Simulation summary

## SrHg (Pm-3m)
MS2 results
calculated band gap: 0.00 eV

## NbAl2SrO6 (P4/mmm)
DFT-LDA results
calculated band gap: 0.00 eV